an isolated pair of neutral Na and Xe atoms, lowest electronic state found, relative to the separate atoms by scalar-relativistic MP2 (remark: not checked against measurements) → energy relative to the separated atoms at R = 1.2 Å 51.08 eV, energy relative to the separated atoms at R = 1.3 Å 36.90 eV, energy relative to the separated atoms at R = 1.4 Å 27.10 eV, energy relative to the separated atoms at R = 1.5 Å 19.98 eV, energy relative to the separated atoms at R = 1.6 Å 14.68 eV, energy relative to the separated atoms at R = 1.8 Å 7.795 eV
isolated neutral P–Rh diatomic system, pair energy minus the sum of the isolated-atom energies, lowest state found by scalar-relativistic CCSD(T) (remark: not checked against measurements) → energy relative to the separated atoms at R = 1.8 Å -2.707 eV, energy relative to the separated atoms at R = 2 Å -3.306 eV
isolated neutral Ca–Ni diatomic system, pair energy minus the sum of the isolated-atom energies, lowest state found by scalar-relativistic PBE0 (remark: not checked against measurements) → energy relative to the separated atoms at R = 1.1 Å 37.42 eV, energy relative to the separated atoms at R = 1.2 Å 22.07 eV, energy relative to the separated atoms at R = 1.3 Å 12.57 eV, energy relative to the separated atoms at R = 1.4 Å 6.844 eV, energy relative to the separated atoms at R = 1.5 Å 3.472 eV, energy relative to the separated atoms at R = 1.6 Å 1.524 eV
an isolated pair of neutral F and Ar atoms, lowest electronic state found, relative to the separate atoms by scalar-relativistic ωB97M-V (remark: not checked against measurements) → energy relative to the separated atoms at R = 2.4 Å 0.012 eV
isolated neutral Zr–Rh diatomic system, pair energy minus the sum of the isolated-atom energies, lowest state found by scalar-relativistic r²SCAN (remark: not checked against measurements) → energy relative to the separated atoms at R = 0.7 Å 879.5 eV, energy relative to the separated atoms at R = 0.8 Å 523.5 eV, energy relative to the separated atoms at R = 0.9 Å 307.3 eV
isolated neutral Al–Cr diatomic system, pair energy minus the sum of the isolated-atom energies, lowest state found by scalar-relativistic LDA (remark: not checked against measurements) → energy relative to the separated atoms at R = 0.15 Å 10717.0 eV, energy relative to the separated atoms at R = 0.2 Å 6114.8 eV, energy relative to the separated atoms at R = 0.25 Å 3867.3 eV, energy relative to the separated atoms at R = 0.3 Å 2629.7 eV, energy relative to the separated atoms at R = 0.35 Å 1785.1 eV, energy relative to the separated atoms at R = 0.4 Å 1239.9 eV
an isolated pair of neutral K and Ta atoms, lowest electronic state found, relative to the separate atoms by scalar-relativistic LDA (remark: not checked against measurements) → energy relative to the separated atoms at R = 0.7 Å 590.5 eV, energy relative to the separated atoms at R = 0.8 Å 356.3 eV, energy relative to the separated atoms at R = 0.9 Å 219.7 eV
an isolated pair of neutral Al and Ba atoms, lowest electronic state found, relative to the separate atoms by scalar-relativistic r²SCAN (remark: not checked against measurements) → energy relative to the separated atoms at R = 2 Å 3.541 eV, energy relative to the separated atoms at R = 2.2 Å 1.277 eV, energy relative to the separated atoms at R = 2.4 Å -0.064 eV, energy relative to the separated atoms at R = 2.6 Å -0.912 eV
an isolated pair of neutral Cl and Pd atoms, lowest electronic state found, relative to the separate atoms by scalar-relativistic CCSD(T) (remark: not checked against measurements) → energy relative to the separated atoms at R = 0.3 Å 5550.1 eV, energy relative to the separated atoms at R = 0.35 Å 3842.8 eV, energy relative to the separated atoms at R = 0.4 Å 2675.2 eV, energy relative to the separated atoms at R = 0.45 Å 1917.9 eV, energy relative to the separated atoms at R = 0.5 Å 1413.4 eV, energy relative to the separated atoms at R = 0.6 Å 816.8 eV
pair of neutral Mn atoms in vacuum, pair energy minus the sum of the isolated-atom energies, lowest state found by scalar-relativistic r²SCAN (remark: not checked against measurements) → energy relative to the separated atoms at R = 1.8 Å 1.579 eV, energy relative to the separated atoms at R = 2 Å 0.775 eV, energy relative to the separated atoms at R = 2.2 Å 0.002 eV, energy relative to the separated atoms at R = 2.4 Å -0.472 eV
an isolated pair of neutral Ag and I atoms, lowest electronic state found, relative to the separate atoms by scalar-relativistic CCSD(T) (remark: not checked against measurements; less sure, as one determinant describes the pair poorly) → energy relative to the separated atoms at R = 0.9 Å 449.2 eV
isolated neutral Cl–Pt diatomic system, pair energy minus the sum of the isolated-atom energies, lowest state found by scalar-relativistic ωB97M-V (remark: not checked against measurements; lacks spin-orbit coupling, which matters here) → energy relative to the separated atoms at R = 1.6 Å 4.171 eV, energy relative to the separated atoms at R = 1.8 Å -1.229 eV, energy relative to the separated atoms at R = 2 Å -3.028 eV
isolated neutral N–S diatomic system, pair energy minus the sum of the isolated-atom energies, lowest state found by scalar-relativistic ωB97M-V (remark: not checked against measurements) → energy relative to the separated atoms at R = 0.8 Å 66.89 eV, energy relative to the separated atoms at R = 0.9 Å 34.71 eV, energy relative to the separated atoms at R = 1 Å 15.81 eV, energy relative to the separated atoms at R = 1.1 Å 5.099 eV, energy relative to the separated atoms at R = 1.2 Å -0.702 eV, energy relative to the separated atoms at R = 1.3 Å -3.597 eV
isolated neutral C–V diatomic system, pair energy minus the sum of the isolated-atom energies, lowest state found by scalar-relativistic PBE0 (remark: not checked against measurements) → energy relative to the separated atoms at R = 0.35 Å 856.8 eV, energy relative to the separated atoms at R = 0.4 Å 617.0 eV, energy relative to the separated atoms at R = 0.45 Å 457.4 eV, energy relative to the separated atoms at R = 0.5 Å 342.3 eV, energy relative to the separated atoms at R = 0.6 Å 188.4 eV, energy relative to the separated atoms at R = 0.7 Å 102.4 eV
isolated neutral Xe–Bi diatomic system, pair energy minus the sum of the isolated-atom energies, lowest state found by scalar-relativistic ωB97M-V (remark: not checked against measurements; lacks spin-orbit coupling, which matters here) → energy relative to the separated atoms at R = 1.2 Å 178.6 eV, energy relative to the separated atoms at R = 1.3 Å 122.8 eV, energy relative to the separated atoms at R = 1.4 Å 85.86 eV, energy relative to the separated atoms at R = 1.5 Å 60.76 eV, energy relative to the separated atoms at R = 1.6 Å 43.28 eV, energy relative to the separated atoms at R = 1.8 Å 22.13 eV
isolated neutral Sc–Te diatomic system, pair energy minus the sum of the isolated-atom energies, lowest state found by scalar-relativistic LDA (remark: not checked against measurements) → energy relative to the separated atoms at R = 2 Å -1.964 eV, energy relative to the separated atoms at R = 2.2 Å -4.193 eV
isolated neutral Mn–Xe diatomic system, pair energy minus the sum of the isolated-atom energies, lowest state found by scalar-relativistic MP2 (remark: not checked against measurements) → energy relative to the separated atoms at R = 2.8 Å 0.630 eV, energy relative to the separated atoms at R = 3 Å 0.376 eV, energy relative to the separated atoms at R = 3.25 Å 0.185 eV, energy relative to the separated atoms at R = 3.5 Å 0.077 eV, energy relative to the separated atoms at R = 3.75 Å 0.020 eV
isolated neutral Ni–Bi diatomic system, pair energy minus the sum of the isolated-atom energies, lowest state found by scalar-relativistic ωB97M-V (remark: not checked against measurements; lacks spin-orbit coupling, which matters here) → energy relative to the separated atoms at R = 1.6 Å 12.12 eV, energy relative to the separated atoms at R = 1.8 Å 3.769 eV, energy relative to the separated atoms at R = 2 Å 0.117 eV, energy relative to the separated atoms at R = 2.2 Å -1.337 eV
an isolated pair of neutral Mn and La atoms, lowest electronic state found, relative to the separate atoms by scalar-relativistic CCSD(T) (remark: not checked against measurements) → energy relative to the separated atoms at R = 1.5 Å 11.35 eV, energy relative to the separated atoms at R = 1.6 Å 6.471 eV
isolated neutral H–Hf diatomic system, pair energy minus the sum of the isolated-atom energies, lowest state found by scalar-relativistic r²SCAN (remark: not checked against measurements; lacks spin-orbit coupling, which matters here) → energy relative to the separated atoms at R = 0.45 Å 171.4 eV, energy relative to the separated atoms at R = 0.5 Å 126.4 eV, energy relative to the separated atoms at R = 0.6 Å 71.26 eV, energy relative to the separated atoms at R = 0.7 Å 41.68 eV, energy relative to the separated atoms at R = 0.8 Å 24.99 eV, energy relative to the separated atoms at R = 0.9 Å 15.01 eV
isolated neutral S–Zn diatomic system, pair energy minus the sum of the isolated-atom energies, lowest state found by scalar-relativistic LDA (remark: not checked against measurements) → energy relative to the separated atoms at R = 1.8 Å -1.738 eV, energy relative to the separated atoms at R = 2 Å -2.294 eV
isolated neutral I–Xe diatomic system, pair energy minus the sum of the isolated-atom energies, lowest state found by scalar-relativistic LDA (remark: not checked against measurements) → energy relative to the separated atoms at R = 0.35 Å 10176.7 eV, energy relative to the separated atoms at R = 0.4 Å 7120.0 eV, energy relative to the separated atoms at R = 0.45 Å 5107.3 eV, energy relative to the separated atoms at R = 0.5 Å 3763.1 eV, energy relative to the separated atoms at R = 0.6 Å 2088.5 eV, energy relative to the separated atoms at R = 0.7 Å 1255.8 eV
isolated neutral Sc–Xe diatomic system, pair energy minus the sum of the isolated-atom energies, lowest state found by scalar-relativistic Hartree-Fock (remark: not checked against measurements) → energy relative to the separated atoms at R = 3.25 Å 0.505 eV, energy relative to the separated atoms at R = 3.5 Å 0.341 eV, energy relative to the separated atoms at R = 3.75 Å 0.229 eV
an isolated pair of neutral N and Pt atoms, lowest electronic state found, relative to the separate atoms by scalar-relativistic ωB97M-V (remark: not checked against measurements) → energy relative to the separated atoms at R = 0.2 Å 8553.5 eV, energy relative to the separated atoms at R = 0.25 Å 5272.0 eV, energy relative to the separated atoms at R = 0.3 Å 3435.2 eV, energy relative to the separated atoms at R = 0.35 Å 2302.8 eV, energy relative to the separated atoms at R = 0.4 Å 1594.9 eV, energy relative to the separated atoms at R = 0.45 Å 1139.5 eV
isolated neutral Na–Au diatomic system, pair energy minus the sum of the isolated-atom energies, lowest state found by scalar-relativistic Hartree-Fock (remark: not checked against measurements) → energy relative to the separated atoms at R = 0.25 Å 8285.8 eV, energy relative to the separated atoms at R = 0.3 Å 5303.8 eV, energy relative to the separated atoms at R = 0.35 Å 3569.2 eV, energy relative to the separated atoms at R = 0.4 Å 2499.1 eV, energy relative to the separated atoms at R = 0.45 Å 1792.6 eV, energy relative to the separated atoms at R = 0.5 Å 1305.8 eV
isolated neutral Rh–W diatomic system, pair energy minus the sum of the isolated-atom energies, lowest state found by scalar-relativistic CCSD(T) (remark: not checked against measurements) → energy relative to the separated atoms at R = 0.4 Å 7534.0 eV, energy relative to the separated atoms at R = 0.45 Å 5221.6 eV, energy relative to the separated atoms at R = 0.5 Å 3674.2 eV, energy relative to the separated atoms at R = 0.6 Å 1964.1 eV, energy relative to the separated atoms at R = 0.7 Å 1118.6 eV, energy relative to the separated atoms at R = 0.8 Å 648.7 eV
isolated neutral Sn–Xe diatomic system, pair energy minus the sum of the isolated-atom energies, lowest state found by scalar-relativistic ωB97M-V (remark: not checked against measurements) → energy relative to the separated atoms at R = 1.4 Å 67.41 eV, energy relative to the separated atoms at R = 1.5 Å 47.69 eV, energy relative to the separated atoms at R = 1.6 Å 33.88 eV, energy relative to the separated atoms at R = 1.8 Å 17.08 eV, energy relative to the separated atoms at R = 2 Å 8.503 eV, energy relative to the separated atoms at R = 2.2 Å 4.137 eV
isolated neutral Zr–Lu diatomic system, pair energy minus the sum of the isolated-atom energies, lowest state found by scalar-relativistic Hartree-Fock (remark: not checked against measurements) → energy relative to the separated atoms at R = 0.8 Å 576.4 eV, energy relative to the separated atoms at R = 0.9 Å 353.6 eV, energy relative to the separated atoms at R = 1 Å 220.9 eV, energy relative to the separated atoms at R = 1.1 Å 140.9 eV, energy relative to the separated atoms at R = 1.2 Å 91.47 eV, energy relative to the separated atoms at R = 1.3 Å 60.62 eV
isolated neutral O–Pb diatomic system, pair energy minus the sum of the isolated-atom energies, lowest state found by scalar-relativistic MP2 (remark: not checked against measurements) → energy relative to the separated atoms at R = 0.35 Å 2798.2 eV, energy relative to the separated atoms at R = 0.4 Å 1964.8 eV, energy relative to the separated atoms at R = 0.45 Å 1419.1 eV, energy relative to the separated atoms at R = 0.5 Å 1042.8 eV, energy relative to the separated atoms at R = 0.6 Å 582.8 eV, energy relative to the separated atoms at R = 0.7 Å 339.9 eV
isolated neutral Be–Cd diatomic system, pair energy minus the sum of the isolated-atom energies, lowest state found by scalar-relativistic PBE0 (remark: not checked against measurements) → energy relative to the separated atoms at R = 0.125 Å 8805.5 eV, energy relative to the separated atoms at R = 0.15 Å 6399.5 eV, energy relative to the separated atoms at R = 0.2 Å 3795.7 eV, energy relative to the separated atoms at R = 0.25 Å 2432.0 eV, energy relative to the separated atoms at R = 0.3 Å 1608.8 eV, energy relative to the separated atoms at R = 0.35 Å 1098.6 eV
isolated neutral Si–In diatomic system, pair energy minus the sum of the isolated-atom energies, lowest state found by scalar-relativistic Hartree-Fock (remark: not checked against measurements) → energy relative to the separated atoms at R = 0.6 Å 750.6 eV, energy relative to the separated atoms at R = 0.7 Å 466.1 eV, energy relative to the separated atoms at R = 0.8 Å 289.2 eV, energy relative to the separated atoms at R = 0.9 Å 177.7 eV, energy relative to the separated atoms at R = 1 Å 111.7 eV, energy relative to the separated atoms at R = 1.1 Å 72.36 eV
an isolated pair of neutral Li and Na atoms, lowest electronic state found, relative to the separate atoms by scalar-relativistic Hartree-Fock (remark: not checked against measurements) → energy relative to the separated atoms at R = 0.25 Å 534.1 eV, energy relative to the separated atoms at R = 0.3 Å 368.5 eV, energy relative to the separated atoms at R = 0.35 Å 270.7 eV, energy relative to the separated atoms at R = 0.4 Å 209.7 eV, energy relative to the separated atoms at R = 0.45 Å 167.4 eV, energy relative to the separated atoms at R = 0.5 Å 132.8 eV